Computed values

Task: estimate the HSE result for PdNiGe2 (#11).
Answer: E_f -0.36 eV atom⁻¹